Calculated properties

| Compound | Space group | Theory | Bulk modulus [GPa] | lab value |
|---|---|---|---|---|
| Ca₂SmTaO₆ | P2₁, no. 4 | DFT (r2SCAN) | 143 | - |
| KBaBiCdO6 | F-43m | r²SCAN+rVV10 | 72 | - |
| Li₃MgHf₁₂N₁₆ | Im3̄m, no. 229 | DFT (r2SCAN) | 257 | - |
| Ba₂TaMoO₆ | P4/mmm, no. 123 | DFT (r2SCAN) | 175 | - |
| CaB₂C₁₆ | Cm, no. 8 | DFT (r2SCAN) | 111 | - |
| β-ferric oxide | - | r²SCAN+U | 202 | Fe2O3 (hematite, R-3c): bulk modulus = 206.6 GPa (298 K, adiabatic) |
| Li₄Fe₂Cr₃V₃O₁₆ | Cm, no. 8 | r²SCAN+U | 136 | - |
| V2Mo | P-3m1 | DFT (r2SCAN) | 219 | - |
| Y₂Ge₃ | Immm, no. 71 | DFT (r2SCAN) | 80 | - |
| WFeSi | F4̄3m, no. 216 | r²SCAN+rVV10 | 256 | - |
| IrIn₃ | P4₂/mnm, no. 136 | r²SCAN+rVV10 | 102 | - |
| ScNbB4 | Immm | DFT (r2SCAN) | 249 | - |